PBEsol gives a substitutional vanadium impurity at the Si site in Si2CN4 [Pc] (1 out of 8) (remark: doubtful: it relaxed to a cell whose proportions differ from the given one's by over 8%) a net magnetic moment of the simulation cell (spin only) of 1 Bohr magnetons and a maximum local spin moment of 0.692 Bohr magnetons.